First-principles data

Calculations on monoclinic NpSrCsBr6 in Cc, monoclinic with r²SCAN+rVV10 yield a magnetisation μ0M of 0.14 T.
Calculations on triclinic MnKH2Cl8 in P-1, triclinic with r²SCAN+U+rVV10 yield a magnetisation μ0M of 0.080 T.